First-principles data

Formula & Symmetry & Case & Functional & Remark & Result \\
\hline
Pd4Te3SeI8 & Cm & - & rev-vdW-DF2 & - & volume 30.2 Å³ per atom \\
MgF2 & - & (110)-oriented film, thickness ≈ 10 Å & rVV10 & - & valence band maximum below the vacuum level 8.89 eV \\
Pt6Cu2Zn & Fmmm & - & r2SCAN+SOC & - & theoretical band gap 0.00 eV \\
ordered Sr0.5Ca0.5S0.5Se0.5 & R3m & - & HSE06 & - & length of lattice vector a 4.231 Å; unit-cell edge length c 20.77 Å \\
Co3Fe4 & R-3m & (0001)-oriented surface, 11.3 Å thick & PBEsol & - & vacuum work function 4.11 eV \\
Bi2Ti & Fddd & (100)-oriented surface, 4.3 Å thick & r2SCAN & doubtful & density of states N(E) averaged over approximately E_F ± 0.2 eV 0.681 states/eV per atom \\
Fe3S8 & R-3 & V_{S}⁰ (3-fold site), periodic cell with 33 atoms & PBEsol+DMFT & - & long-time d-shell moment in the paramagnet (maximum over sites) 0.493 Bohr magnetons; max. instantaneous d moment 1.621 Bohr magnetons \\
ZrCaGeO5 & P-1 & Ti_{Zr} (site 2 of 2), 1 of 4 replaced & evGW0@PBEsol & - & theoretical max. energy gap near E_F 6.361 eV; theoretical energy gap between occupied and unoccupied states 6.361 eV \\